DFT results

r2SCAN ΔSCF on r2SCAN+rVV10 geometries gives a C atom (bonded to 3 H and N; one of 4 alike) of intact adsorbed Hf(NEtMe)4 on Mo(110) (clean surface) (surface concentration Γ = 0.65 nm⁻²) (remark: its lab check passed, but had no case like this) a C 1s core-level binding energy (CLBE, Fermi-level reference, aligned to one measured peak) of 285.60 eV.
PBEsol ΔSCF on r2SCAN+rVV10 geometries gives a C atom (in C11H10Co2O5; bonded to 2 C and 2 Co) of the adsorbed product of the step CCTBA → CO* + C11H10Co2O5* (CCTBA dissociates at its Co-C bond) on bare, unpassivated (100) TiN (surface concentration Γ = 0.86 nm⁻²) (remark: its lab check passed, but had no case like this; the product may have lower forms; a charge-transfer final state, so the main line may lie higher) a C 1s core-level binding energy (CLBE, Fermi-level reference, aligned to one measured peak) of 284.50 eV.
r2SCAN ΔSCF on r2SCAN+rVV10 geometries gives a C atom (bonded to 3 H and C; one of 2 alike) of intact adsorbed iPrOH on non-crystalline HfO$_{2}$ carrying 6.7 fluorine atoms per nm² of surface (surface concentration Γ = 0.84 nm⁻²) (remark: its lab check passed, but had no case like this; one small patch, and a learned potential made the glass; the surface is metastable, as it has a lower form; a bond of the surface opens) a C 1s binding energy (referenced to the vacuum level of the adsorbate-free surface, calibrated to one measured line) of 290.84 eV.
PBEsol ΔSCF on r2SCAN+rVV10 geometries predicts that a C atom (bonded to H, N and 2 C; one of 4 alike) of intact adsorbed bis(N,N'-diisopropylacetamidinato)magnesium on α-cristobalite SiO2(101) with 4.9 single silanols per nm² (coverage 0.61 per nm²) (remark: its lab check passed, but had no case like this; at best metastable, as a reacted form is lower) has a C 1s binding energy (referenced to the vacuum level of the adsorbate-free surface, calibrated to one measured line) of 290.99 eV.